Calculated properties

1T-HfS2 [P-3m1], interstitial Cl by HSE -> closest chlorine–hafnium distance, charge state -1 2.53 Å